Computed values

Crystal & Space group & Method & Result \\
\hline
rhombohedral DySm$_3$Li$_4$Te$_8$ & R$\bar{3}$m & r2SCAN+rVV10 & electron effective mass m* 0.43 m₀ \\
Y2Rh2Si3 & Cmcm & r2SCAN & product of resistivity and electron mean free path along the least favourable axis 34.9 ×10⁻¹⁶ Ω m² \\
monoclinic WZn$_2$O$_4$ & C2/c & r2SCAN+U & splitting of the top two valence bands 1.31 eV \\
Sn3Te2Se & C2/c & r2SCAN+rVV10 & C$_{11}$ 87.6 GPa; C$_{12}$ 21.9 GPa; C$_{13}$ 35.6 GPa; C$_{22}$ 84.3 GPa; C$_{23}$ 36.9 GPa; C$_{33}$ 72.8 GPa \\